Calculated properties

| crystal | symmetry | measured | method | magnetic moment [μB per atom] |
|---|---|---|---|---|
| α-Fe2O3 | R-3c | saturation moment per atom = 0.002 μB (α (hematite), in a saturating field, along perpendicular to [111], weak ferromagnetic moment of canted antiferromagnet) | HSE03 | 0.00 |